Simulation summary

| Crystal | Case | Theory | Remark | In 1s binding energy shift in the initial-state approximation, relative to the In mean in the pristine film [eV] | Initial-state ΔBE(In 1s) vs. the same atom without the defect [eV] |
|---|---|---|---|---|---|
| amorphous 2:3:1 indium-gallium-zinc oxide | In atom (bonded to 6 O; 2.71 Å from the defect) at interstitial H (charge +1; as a hydroxyl; nearest metals Ga at 2.6 Å, Ga at 2.6 Å, In at 2.7 Å, Zn at 2.8 Å and Ga at 2.8 Å) | r2SCAN meta-GGA | not checked against measurements; a learned potential made the glass; includes a lasting rearrangement of the glass; without the cell's charged background, about 0.2 eV higher per unit of positive charge; with the core hole its sign may differ | -0.20 | 0.05 |
| amorphous 3:2:1 indium-gallium-zinc oxide | In atom (bonded to 6 O; 3.83 Å from the defect) at an O vacancy holding one H (charge +1; as H on metal; the missing O was bonded to 2 In and 1 Ga; nearest metals In at 1.9 Å, In at 2.1 Å, Ga at 2.7 Å, Ga at 3.1 Å and Ga at 3.4 Å) | r2SCAN meta-GGA | not checked against measurements; a learned potential made the glass; without the cell's charged background, about 0.2 eV higher per unit of positive charge; with the core hole its sign may differ | 0.05 | 0.00 |
| amorphous 2:1:1 indium-gallium-zinc oxide | In atom (bonded to 5 O; 3.00 Å from the defect) at an O vacancy (charge 0; the missing O was bonded to 1 In and 2 Ga; nearest metals Ga at 1.1 Å, Ga at 1.7 Å, In at 2.6 Å, In at 3.0 Å and Zn at 3.3 Å) | r2SCAN meta-GGA | not checked against measurements; a learned potential made the glass; with the core hole its sign may differ | 0.41 | 0.01 |
| amorphous In-Zn oxide (In:Zn = 5:1) | In atom (bonded to 6 O; 3.99 Å from the defect) at interstitial H (charge -1; as H on metal; nearest metals In at 1.8 Å, In at 1.9 Å, In at 3.0 Å, In at 3.5 Å and Zn at 3.6 Å) | r2SCAN meta-GGA | not checked against measurements; a learned potential made the glass; usually not the lowest form at this charge; without the cell's charged background, about 0.2 eV higher per unit of positive charge; with the core hole its sign may differ | 0.15 | 0.06 |
| amorphous In-Ga oxide (In:Ga = 2:1) | In atom (bonded to 6 O; 3.85 Å from the defect) at an O vacancy (charge +2; the missing O was bonded to 4 In; nearest metals In at 2.3 Å, In at 2.4 Å, In at 2.5 Å, In at 2.8 Å and In at 3.0 Å) | r2SCAN meta-GGA | not checked against measurements; a learned potential made the glass; without the cell's charged background, about 0.2 eV higher per unit of positive charge; with the core hole its sign may differ | 0.35 | 0.01 |
| indium gallium oxide (amorphous, 1 In per 5 Ga) | In atom (bonded to 5 O; to 6 O without the defect; 3.06 Å from the defect) at an O vacancy with two H 3.9 and 4.1 Å away (charge 0; as two H on metals; the missing O was bonded to 3 Ga; the metals nearest to the vacant site are Ga at 2.1 Å, Ga at 2.1 Å, Ga at 2.8 Å, Ga at 2.9 Å and Ga at 2.9 Å) | r2SCAN meta-GGA | not checked against measurements; a learned potential made the glass; includes a lasting rearrangement of the glass; with the core hole its sign may differ | -0.24 | -0.14 |
| a-InGaZnO₄ at a low density of 5.53 g/cm³ | In atom (bonded to 5 O; to 4 O without the defect; 2.72 Å from the defect) at an O vacancy with one H 2.5 Å away (charge -1; as H on metal; the missing O was bonded to 4 In; the metals nearest to the vacant site are In at 1.9 Å, In at 2.0 Å, In at 2.5 Å, In at 2.7 Å and Ga at 3.6 Å) | r2SCAN meta-GGA | not checked against measurements; a learned potential made the glass; metals trap two of the electrons, and in HSE06 such forms are almost never as stable as charge +1; includes a lasting rearrangement of the glass; without the cell's charged background, about 0.2 eV higher per unit of positive charge; with the core hole its sign may differ | -0.61 | -0.35 |
| amorphous 1:4:1 indium-gallium-zinc oxide | In atom (neighbours O at 2.09, 2.15, 2.19, 2.19 and 2.30 Å; H at 1.83 Å; nearest metal Ga at 3.00 Å; 1.83 Å from the defect) at an O vacancy holding two H (charge 0; as two H on metals; the missing O was bonded to 1 In, 1 Ga and 2 Zn; nearest metals Zn at 1.9 Å, Zn at 2.0 Å, In at 2.2 Å, Ga at 2.3 Å and Ga at 3.6 Å) | r2SCAN meta-GGA | not checked against measurements; a learned potential made the glass; includes a lasting rearrangement of the glass; with the core hole its sign may differ | 0.11 | -0.19 |
| indium gallium oxide (amorphous, 3 In per 1 Ga) | In atom (bonded to 5 O; 3.67 Å from the defect) at an O vacancy holding two H (charge +2; as one H on metal and a hydroxyl; the missing O was bonded to 4 In; nearest metals In at 2.2 Å, In at 2.2 Å, In at 2.2 Å, In at 2.7 Å and In at 3.8 Å) | r2SCAN meta-GGA | not checked against measurements; a learned potential made the glass; without the cell's charged background, about 0.2 eV higher per unit of positive charge; with the core hole its sign may differ | 0.24 | -0.02 |
| amorphous 10:1:1 indium-gallium-zinc oxide | In atom (bonded to 6 O; 3.88 Å from the defect) at an O vacancy (charge 0; the missing O was bonded to 4 In; nearest metals In at 1.7 Å, In at 2.0 Å, In at 2.5 Å, In at 2.9 Å and Zn at 3.7 Å) | r2SCAN meta-GGA | not checked against measurements; a learned potential made the glass; with the core hole its sign may differ | -0.39 | -0.02 |
| amorphous 3:1:1 indium-gallium-zinc oxide | In atom (bonded to 6 O; to 5 O without the defect; 2.85 Å from the defect) at interstitial H (charge -1; as a hydroxyl; nearest metals In at 2.6 Å, Zn at 2.8 Å, In at 2.8 Å, In at 2.9 Å and In at 3.0 Å) | r2SCAN meta-GGA | not checked against measurements; a learned potential made the glass; it may ionize in a larger cell; metals trap two of the electrons, and in HSE06 such forms are almost never as stable as charge +1; includes a lasting rearrangement of the glass; without the cell's charged background, about 0.2 eV higher per unit of positive charge; with the core hole its sign may differ | -0.06 | 0.00 |
| indium gallium oxide (amorphous, 1 In per 2 Ga) | In atom (bonded to 5 O; 3.00 Å from the defect) at an O vacancy (charge +2; the missing O was bonded to 2 In and 1 Ga; nearest metals Ga at 2.0 Å, In at 2.1 Å, In at 2.5 Å, In at 3.0 Å and In at 3.2 Å) | r2SCAN meta-GGA | not checked against measurements; a learned potential made the glass; without the cell's charged background, about 0.2 eV higher per unit of positive charge; with the core hole its sign may differ | 0.05 | 0.17 |